Calculated properties

Formula & Symmetry & System & Method & Remark & Result \\
\hline
indium gallium zinc oxide (InGaZnO$_4$) & P2/m, #10 & W$_{\mathrm{In}}$–V$_{\mathrm{Ga}}$ pair, row-type Ga/Zn arrangement, defect charge +1, spin state 1/2, In position with CN = 6 (O ligands, mean distance 2.19 Å), roughly C1-symmetric & r2SCAN on HSE06 geometries & not fully relaxed & summed spin population Σρ(Ga) -0.01 electrons; summed spin population Σρ(In) 0.00 electrons; summed spin population Σρ(O) 0.97 electrons; summed spin population Σρ(W) 0.00 electrons; summed spin population Σρ(Zn) 0.04 electrons \\
hexagonal GaN & - & N$_{\mathrm{Ga}}$, q = +1, S = 1/2, approximately C_3v symmetry & DFT-HSE06 & - & summed spin population Σρ(Ga) 0.07 electrons; summed spin population Σρ(N) 0.93 electrons \\